DFT results

With DFT-r2SCAN, we obtain for a nitrogen-on-carbon substitution (N$_{\mathrm{C}}$) (site 2 of 2) in Ti$_{4}$C$_{3}$S [P6$_{3}$/mmc, no. 194] (16.7% N) a lattice constant a of 3.126 Å, a c of 21.16 Å, an average bond length at the dopant site (6 nearest neighbors) of 2.153 Å and a volume change per atom of -0.839 %. With DFT-r2SCAN, we obtain for iridium on a lattice site (Ir$_{\mathrm{Sn}}$) in α-Sn [Fd$\bar{3}$m, no. 227] (1 in 32) a lattice constant a of 6.529 Å, an average bond length at the dopant site (4 nearest neighbors) of 2.566 Å and a volume change per atom of -1.720 %. Calculations on a selenium-on-phosphorus substitution (Se$_{\mathrm{P}}$) (site 2 of 2) in MgP$_{2}$ (magnesium phosphide) [Pna2$_{1}$, no. 33] (1 in 16) with DFT-r2SCAN yield a lattice constant a of 9.874 Å, a lattice constant b of 5.360 Å, a c of 5.296 Å, an average bond length at the dopant site (2 nearest neighbors) of 2.495 Å and a volume change per atom of 1.057 %. Calculations on a niobium-on-tungsten substitution (Nb$_{\mathrm{W}}$) in WAl$_{5}$ intermetallic [P6$_{3}$22, no. 182] (1 in 6) with DFT-r2SCAN yield a lattice constant a of 4.882 Å, a c of 8.864 Å, an average bond length at the dopant site (12 nearest neighbors) of 2.799 Å and a volume change per atom of 0.900 %. Calculations on RhCo$_{3}$PtAg intermetallic [Cm, no. 8] with DFT-r2SCAN yield a lattice constant a of 8.747 Å, a lattice constant b of 2.710 Å and a c of 7.498 Å. With DFT-r2SCAN, we obtain for Br substituting for Te (site 2 of 4) in Cd7Se3Te4 [P1] (1 in 8) a lattice constant a of 4.528 Å, a lattice constant b of 7.840 Å, a c of 13.54 Å, an average bond length at the dopant site (4 nearest neighbors) of 2.935 Å and a volume change per atom of 1.067 %. With DFT-r2SCAN, we obtain for KAuBr$_{3}$ (potassium gold bromide) [C2/m, no. 12] a lattice constant a of 12.13 Å, a lattice constant b of 7.273 Å, a c of 8.364 Å, a crystal density of 4.796 g/cm3, a mean distance to the closest neighbouring atom of 2.631 Å and a β (conventional cell) of 116.8 degrees. With DFT-r2SCAN, we obtain for P substituting for As in VPd5As [P4/mmm] (1 in 4) a lattice constant a of 3.939 Å, a c of 6.920 Å, an average bond length at the dopant site (8 nearest neighbors) of 2.441 Å and a volume change per atom of -1.043 %. With DFT-r2SCAN, we obtain for a rhodium-on-cobalt substitution (Rh$_{\mathrm{Co}}$) in MgLa$_{2}$Co$_{2}$ intermetallic [P4/mbm, no. 127] (1 in 12) a lattice constant a of 7.747 Å, a c of 3.991 Å, an average distance from the dopant site to its nearest neighbor of 2.560 Å and a volume change per atom of 7.400 %. With DFT-r2SCAN, we obtain for Ni substituting for In (6-fold site) in Pd2In3 [P-3m1] (1 in 18) (remark: doubtful: the k-mesh, or the interpolation on it, may be too coarse) a lattice constant a of 4.548 Å, a c of 5.496 Å and an average bond length at the dopant site (6 nearest neighbors) of 2.731 Å. With DFT-r2SCAN, we obtain for Zr$_{3}$W$_{3}$N$_{4}$ (zirconium tungsten nitride) [C2, no. 5] a lattice constant a of 9.143 Å, a lattice constant b of 5.312 Å and a c of 6.074 Å. With DFT-r2SCAN, we obtain for In$_{2}$PAs [P3m1, no. 156] a lattice constant a of 4.238 Å and a c of 6.966 Å. Calculations on a copper-on-nickel substitution (Cu$_{\mathrm{Ni}}$) (next to 4 Fe, 4 Mn and 4 Ni) in Mn$_{2}$Fe$_{3}$Ni$_{3}$ intermetallic [P4mm, no. 99] (1 in 12) with DFT-PBEsol (remark: doubtful) yield a lattice constant a of 3.492 Å, a c of 6.991 Å, an average bond length at the dopant site (12 nearest neighbors) of 2.494 Å and a volume change per atom of 0.516 %. Calculations on Y$_{2}$Au$_{3}$Al$_{4}$Sn intermetallic [P$\bar{4}$m2, no. 115] with DFT-r2SCAN yield a lattice constant a of 4.274 Å and a c of 11.00 Å. With DFT-r2SCAN, we obtain for TiTaO$_{4}$ (titanium tantalum oxide) [P2/c, no. 13] a lattice constant a of 4.704 Å, a lattice constant b of 5.647 Å, a c of 5.050 Å, a crystal density of 7.249 g/cm3, a mean distance to the closest neighbouring atom of 1.949 Å and a β (conventional cell) of 91.11 degrees. With DFT-r2SCAN, we obtain for Lu substituting for Ra in Ra2SrPtO6 [Fm-3m] (1 in 8) a lattice constant a of 8.583 Å, an average bond length at the dopant site (12 nearest neighbors) of 2.831 Å and a volume change per atom of -2.400 %. With DFT-r2SCAN, we obtain for a carbon-on-nitrogen substitution (C$_{\mathrm{N}}$) in La$_{2}$ZnN$_{2}$ (lanthanum zinc nitride) [I4/mmm, no. 139] (1 in 10) a lattice constant a of 3.795 Å, a c of 12.72 Å, an average distance from the dopant site to its nearest neighbor of 1.894 Å and a volume change per atom of 1.351 %. Calculations on Ca$_{2}$Ni$_{3}$CuSi$_{2}$ (calcium nickel copper silicide) [P3m1, no. 156] with DFT-r2SCAN yield a lattice constant a of 3.981 Å and a c of 9.896 Å. Calculations on CoCu$_{2}$Al intermetallic [C2/m, no. 12] with DFT-r2SCAN yield a lattice constant a of 8.882 Å, a lattice constant b of 2.719 Å, a c of 4.111 Å, a crystal density of 7.513 g/cm3, a mean distance to the closest neighbouring atom of 2.453 Å and a β (conventional cell) of 108.5 degrees. Calculations on a carbon-on-nitrogen substitution (C$_{\mathrm{N}}$) (site 5 of 6) in ScIn$_{4}$GaN$_{6}$ (scandium indium gallium nitride) [Cm, no. 8] (1 in 18) with DFT-r2SCAN yield a lattice constant a of 12.68 Å, a lattice constant b of 3.489 Å, a c of 8.246 Å, an average bond length at the dopant site (4 nearest neighbors) of 2.155 Å and a volume change per atom of 0.616 %. Calculations on P substituting for Sb (next to 2 Al and 2 Ga) in Ga5AlAs4Sb2 [Pmm2] (25% P) with DFT-HSE06 yield a lattice constant a of 4.092 Å, a lattice constant b of 4.093 Å, an average bond length at the dopant site (4 nearest neighbors) of 2.401 Å and a volume change per atom of -3.021 %. Calculations on VSe$_{2}$ (vanadium selenide) [R3m, no. 160] with r2SCAN+D3(BJ) yield a lattice constant a of 3.330 Å, a c of 19.02 Å, a crystal density of 5.698 g/cm3, a mean distance to the closest neighbouring atom of 2.487 Å and a mean layer spacing of 6.341 Å. With r2SCAN+D3(BJ), we obtain for W2S3Te [C2/m] a lattice constant a of 26.40 Å, a lattice constant b of 3.257 Å, a c of 5.601 Å, a crystal density of 8.276 g/cm3, a mean distance to the closest neighbouring atom of 2.453 Å and a β (conventional cell) of 99.76 degrees. Calculations on a zinc-on-gallium substitution (Zn$_{\mathrm{Ga}}$) (site 2 of 3) in Ga$_{3}$Al$_{3}$AsSb$_{5}$ [P3m1, no. 156] (1 in 12) with DFT-r2SCAN yield a lattice constant a of 4.293 Å, a c of 21.07 Å, an average bond length at the dopant site (4 nearest neighbors) of 2.608 Å and a volume change per atom of -0.199 %.